Simulation summary

HSE06 hybrid DFT gives Al2O3 in P63/mmc a calculated E_gap of 6.25 eV. When Al2O3 (α, R-3c) is measured, the band gap is 8.8 eV (300 K).
TASK gives NaHSe in P21/m an electron effective mass m* of 0.72 mₑ.
r2SCAN meta-GGA predicts that CdAg2GeS4 in #82 (+2.25% biaxial strain parallel to (001)) has a lowest q = 0 optical phonon frequency ν_opt (minus sign if imaginary) of 25.83 cm⁻¹.
vdW-DF2 gives Zn3Cu2Ta in #123 (remark: without LO-TO splitting) an ω_max(Γ) of 182 cm⁻¹.
HSE06 hybrid DFT predicts that CaMgGe2Al in #119 has a density of electronic states g(E) within roughly 0.2 eV on either side of the Fermi level of 0.292 states/eV per atom.
BEEF-vdW predicts that LaScCu2 in P4/mmm has a lowest q = 0 optical phonon frequency ν_opt (minus sign if imaginary) of 90.14 cm⁻¹.
DFT (PBEsol) predicts that Na2SiTeO6 in #146 has a Hill-averaged shear modulus G_H of 50.15 GPa, an isotropic Young's modulus in the Voigt–Reuss–Hill (VRH) scheme of 127.5 GPa, a C11 of 256.1 GPa, a C12 of 98.95 GPa and a C13 of 27.11 GPa.
AM05 predicts that Ba2Zn2SiPb in #38 has a density of electronic states g(E) within roughly 0.4 eV on either side of the Fermi level of 0.418 states/eV per atom.
HSE06 hybrid DFT gives AlCuHf2 in #38 a lowest q = 0 optical phonon frequency ν_opt (minus sign if imaginary) of 106.2 cm⁻¹.
TM predicts that ordered Sc0.5Ga0.5N in #1 has a formation energy from the elements of -1.01 eV per atom.
LC-ωPBE gives InLuS2 in #194 (in the unit cell of ScInS2) a calculated lowest direct bandgap of 6.242 eV.
r2SCAN meta-GGA gives Ir3Hf2Sc in #123 a density of electronic states g(E) within roughly 0.2 eV on either side of the Fermi level of 0.575 states/eV per atom, a direction-averaged Drude plasma frequency of 4.857 eV, an in-plane Drude plasma frequency of 3.508 eV, a free-carrier plasma energy in the c direction of 6.794 eV, a directionally averaged resistivity–mean free path product of 12.58 10⁻¹⁶ Ω m² and an ab-plane ρ × λ of 19.90 10⁻¹⁶ Ω m².